Computed values

[r²SCAN+rVV10] a free-standing (110) film of 6 cation layers cut from tetragonal (P42/nmc) HfO2, indexed on a 3.6 × 3.6 × 5.2 Å cell, with 2 NH3 taken up on each face per 26 Å² cell (remark: not checked against measurements; it may have no barrier to the lower form; only metastable): mean cation Bader charge in cation layer 2 (counted from the surface, mean of both faces) = 2.66 e, mean cation Bader charge in cation layer 3 (counted from the surface, mean of both faces) = 2.67 e